DFT results

Formula  Symmetry  System  Theory  Remark  Result
GdMoO<sub>4</sub>  No. 141  -  r²SCAN+SOC  -  net magnetic moment μ 1.33 μB per atom
HgIn<sub>2</sub>S<sub>4</sub>  No. 82  -  SevenNet-0+D3(BJ) (machine-learned potential)  -  ΔH<sub>f</sub> -0.53 eV per atom
Cs<sub>2</sub>TlAs  No. 38  -  RPA@r²SCAN  -  ΔH<sub>f</sub> -0.39 eV per atom
FePb<sub>2</sub>C<sub>6</sub>P<sub>6</sub>  No. 147  -  DFT (r2SCAN)  -  electron band mass 0.42 m0
W<sub>2</sub>Co<sub>3</sub>PtNi<sub>2</sub>  No. 25  ε_[001] = +0.75%, uniaxial  DFT (r2SCAN)  -  volume per atom 12.1 A^3/atom
CsSrBiBr<sub>6</sub>  No. 163  -  DD-RSH-CAM  -  calculated direct gap E<sub>g</sub>,dir 6.088 eV
Zr<sub>2</sub>Ru<sub>3</sub>PdSi<sub>2</sub>Ge  No. 38  -  DFT (PBEsol)  -  calculated electronic band gap 0.00 eV
Rh<sub>3</sub>Pt<sub>5</sub>  No. 119  -  DFT (r2SCAN)  -  cell parameter a 3.889 Å; c-axis length 15.60 Å; D<sub>calc</sub> 18.07 g/cm^3; average nearest-neighbor distance 2.734 Å
Ir<sub>6</sub>Al<sub>5</sub>Si  No. 65  constrained to the Co<sub>6</sub>Al<sub>5</sub>Si lattice  TM  -  calculated electronic band gap 0.00 eV
Ca<sub>2</sub>TiO<sub>4</sub>  No. 91  ε_[001] = +1.5%, uniaxial  DFT (PBEsol)  -  volume per atom 13.4 A^3/atom
ordered GeSe<sub>0.5</sub>Te<sub>0.5</sub>  No. 160  R3m chemical order, 55% hetero-pairs  TPSS  doubtful: it includes the strain energy of another functional's geometry  energy difference ΔE with respect to the R3m arrangement having 40% dissimilar-atom pairs 5.603 meV atom⁻¹
ordered In<sub>0.2</sub>Al<sub>0.8</sub>P<sub>0.8</sub>As<sub>0.2</sub>  No. 44  -  DFT (PBEsol)  -  calculated direct gap E<sub>g</sub>,dir 1.173 eV
MgSnPBi  No. 24  -  hybrid DFT (HSE06)  -  D<sub>calc</sub> 5.262 g/cm^3; average nearest-neighbor distance 2.642 Å; cell parameter a 6.069 Å; lattice parameter b 6.373 Å; c-axis length 12.50 Å; average of the 4 shortest interatomic distances from the Bi site 2.863 Å
TaNb<sub>2</sub>VN<sub>4</sub>  No. 25  -  DFT (r2SCAN)  without LO-TO splitting  highest phonon wavenumber at q = 0 (without LO–TO splitting) 660 cm-1
HgInAs  No. 12  -  DFT (PBEsol)  -  D<sub>calc</sub> 9.317 g/cm^3; average nearest-neighbor distance 2.792 Å; cell parameter a 5.795 Å; lattice parameter b 5.691 Å; c-axis length 8.808 Å; lattice angle β of the conventional cell 106.7 °
Fe<sub>7</sub>Ga  No. 139  -  hybrid DFT (HSE06)  -  density of states within about 0.2 eV of the Fermi energy 0.382 states/eV per atom; spin polarisation near the Fermi level -40.26 %; largest local spin magnetic moment μ<sub>spin</sub> 3.103 Bohr magnetons